Computed values

| compound | case | functional | remark | result |
|---|---|---|---|---|
| OH⁻-mediated Al–N bond breaking in aqueous [Al(OH)3–NH2]⁻ (cluster model for AlN under alkaline conditions) | with 3 extra water molecules treated explicitly, 1 mol L⁻¹ etchant, via hydrolysis | DLPNO-CCSD(T)/CBS//B3LYP-D4 plus ωB97M-V/SMD solvation | this method missed its lab check; continuum solvation is poor at so high a charge; the metal has fewer neighbors than in many solids, so may react far more easily than its film; the metal may hold too few waters; ωB97M-V's barriers on metals are below measured ones | maximum Gibbs energy rise from the reactants or any minimum to a later transition state at 25 °C 7.1 kJ mol⁻¹; log10 of the pseudo-first-order Eyring rate constant per bond in s⁻¹ at 25 °C and 1 mol/L etchant 11.6 |
| aqueous oxidation of the Si-H bond of Si(SiH3)(PH2)(OH)-H (a cluster model of silicon with phosphorus) by HO2⁻ | stepwise oxidative pathway, 1 M etchant, 3 added explicit waters | ωB97M-V/C-PCM//B3LYP-D4 | this method missed its lab check; probably too high, as this functional overestimates saddles with a long O-O bond | maximum Gibbs energy rise from the reactants or any minimum to a later transition state at 25 °C 56.7 kJ mol⁻¹; log10 of the pseudo-first-order Eyring rate constant per bond in s⁻¹ at 25 °C and 1 mol/L etchant 2.9 |
| HCl-induced Si–O bond scission in Si(OSiH3)2(CH3)–OSiH3 (low-k OSG cluster model) in water | direct reaction with 1 M pre-associated etchant without forming an adduct, 3 extra explicit solvent waters | ωB97M-V/SMD//B3LYP-D4 | this method missed its lab check | maximum Gibbs energy rise from the reactants or any minimum to a later transition state at 25 °C 88.5 kJ mol⁻¹; log10 of the Eyring rate constant per bond (s⁻¹) at 25 °C and 1 M preassociated etchant -2.7 |
| the aqueous cleavage of the Si-O bond of Si(CH3)2(OH)-OSiH3 (a cluster model of a low-k organosilicate) by HF with H3O⁺ | 3 further explicit waters, etchant at 1 mol/L, its parts already together, direct path with no adduct | ωB97M-V/C-PCM//B3LYP-D4 | this method missed its lab check | maximum Gibbs energy rise from the reactants or any minimum to a later transition state at 25 °C 91.4 kJ mol⁻¹; log10 of the Eyring rate constant per bond (s⁻¹) at 25 °C and 1 M preassociated etchant -3.2 |
| the aqueous cleavage of the Si-N bond of Si(NHSiH3)3-NH2 (a cluster model of silicon nitride) by HF | 3 further explicit waters, etchant at 1 mol/L, associative path | DLPNO-CCSD(T)/CBS//B3LYP-D4 plus ωB97M-V/SMD solvation | this method missed its lab check; ωB97M-V's Si-N barriers are far below those from measured etch rates | maximum Gibbs energy rise from the reactants or any minimum to a later transition state at 25 °C 23.2 kJ mol⁻¹; log10 of the pseudo-first-order Eyring rate constant per bond in s⁻¹ at 25 °C and 1 mol/L etchant 8.7 |
| the aqueous oxidation of the Ge-Ge bond of GeH2(GeH3)-GeH3 (a cluster model of germanium) by HOCl | 3 further explicit waters, etchant at 1 mol/L, one-step oxidation | ωB97M-V/C-PCM//B3LYP-D4 | this method missed its lab check; B3LYP-D4 and ωB97M-V disagree, so the saddle may be misplaced; ωB97M-V's barriers for Ge and SiGe are far above those from measured etch rates | maximum Gibbs energy rise from the reactants or any minimum to a later transition state at 25 °C 155.2 kJ mol⁻¹; log10 of the pseudo-first-order Eyring rate constant per bond in s⁻¹ at 25 °C and 1 mol/L etchant -14.4 |
| aqueous In-O scission with HCl as the etching species (In(OH)F(H2O)-OIn(OH)2(H2O) cluster for In2O3) | alternative to the lowest reaction path found, bond from metal to entering group formed first, 3 extra explicit waters, c(etchant) = 1 mol/L, etchant fragments already together | ωB97M-V/SMD//B3LYP-D4 | this method missed its lab check; the metal has fewer neighbors than in many solids, so may react far more easily than its film; the metal may hold too few waters; ωB97M-V's barriers on metals are below measured ones; forms with a further bridge, which can be much lower, were left out | maximum Gibbs energy rise from the reactants or any minimum to a later transition state at 25 °C 48.0 kJ mol⁻¹ |
| the aqueous cleavage of the Si-Si bond of SiH2(OH)-Si(GeH3)3 (a cluster model of SiGe) by F⁻ | 3 further explicit waters, etchant at 1 mol/L, associative path | ωB97M-V/C-PCM//B3LYP-D4 | this method missed its lab check | maximum Gibbs energy rise from the reactants or any minimum to a later transition state at 25 °C 36.9 kJ mol⁻¹; log10 of the pseudo-first-order Eyring rate constant per bond in s⁻¹ at 25 °C and 1 mol/L etchant 6.3 |